Computed values

Formula & System & Method & Remark & Result \\
\hline
amorphous HfO₂ with 6.7 OH/nm² & reaction O-H* + Hf(NMe2)4 → O-Hf(NMe2)3* + HNMe2 (Hf(NMe2)4 = tetrakis(dimethylamido)hafnium) at a full inhibitor layer of octylphosphonic acid (bound by OctPO3H2 + OH* → PC8H17O3* + H* + H2O; 5.0 per nm²), less one molecule per cell,, surface cell area 1.19 nm², p = 10 Pa & transition-state theory on HSE06-D3(BJ)//r2SCAN+rVV10 & not checked against measurements; from a constrained structure, not a true saddle; one patch of a glass that a learned potential made; the final products' energy is unknown; the reference layer relaxed to a lower form; with estimated vibrations & log10 of the net turnover frequency in s⁻¹ at 150 °C, neglecting competing reactions -65.0; log10 of the net turnover frequency in s⁻¹ at 250 °C, neglecting competing reactions -53.6; log10 of the net turnover frequency in s⁻¹ at 350 °C, neglecting competing reactions -45.8 \\
amorphous SiO₂ with 4.1 OH/nm² & reaction O-H* + HfCl4 → O-HfCl3* + HCl at a full inhibitor layer of octylphosphonic acid (bound by OctPO3H2 + OH* → PC8H18O3* + H2O; 4.1 per nm²), less one molecule per cell,, surface cell area 1.45 nm², p = 10 Pa & transition-state theory on rev-vdW-DF2//r2SCAN+rVV10 & not checked against measurements; from a constrained structure, not a true saddle; one patch of a glass that a learned potential made; the reference layer relaxed to a lower form; the slab has a lower form; the top may be a constrained point on the way into the layer; with estimated vibrations & log10 of the net turnover frequency in s⁻¹ at 150 °C, neglecting competing reactions 0.0; log10 of the net turnover frequency in s⁻¹ at 250 °C, neglecting competing reactions -0.1; log10 of the net turnover frequency in s⁻¹ at 350 °C, neglecting competing reactions -0.1 \\
clean (0001) surface of ruthenium & reaction Ru(EtCp)2 → C14H17Ru* + H* (by C-H scission; Ru(EtCp)2 = bis(ethylcyclopentadienyl)ruthenium) at a full inhibitor layer of 1-octanethiol (bound by OctSH → C8H17S* + ½ H2; 5.7 per nm²), less one molecule per cell,, surface cell area 1.57 nm², p = 10 Pa & transition-state theory on optB88-vdW//r2SCAN+rVV10 & not checked against measurements; an unconfirmed saddle; assumes that the H is carried off; the reference layer relaxed to a lower form; with estimated vibrations & log10 of the net turnover frequency in s⁻¹ at 150 °C, neglecting competing reactions -12.1; log10 of the net turnover frequency in s⁻¹ at 250 °C, neglecting competing reactions -10.1; log10 of the net turnover frequency in s⁻¹ at 350 °C, neglecting competing reactions -8.7 \\
bare W(110) & tetraisopropoxohafnium adsorbed on a full inhibitor layer of butanethiol (bound by BuSH → C4H9S* + ½ H2; 6.1 per nm²), less one molecule per cell,, 1.48 nm² cell & transition-state theory on r2SCAN+rVV10 & not checked against measurements; the reference layer relaxed to a lower form; with estimated vibrations & log10 of the molecular desorption rate constant in s⁻¹ at 150 °C 12.3 \\
bare TiN(100) & MoCl5 adsorbed on a full inhibitor layer of benzoic acid (bound by PhCOOH → C7H5O2* + ½ H2; 5.6 per nm²), 1.78 nm² cell & optB88-vdW//r2SCAN+rVV10 & not checked against measurements; the adsorbed precursor is ionized, so this holds only at about one per cell & molecular adsorption energy (negative if bound) -1.91 eV \\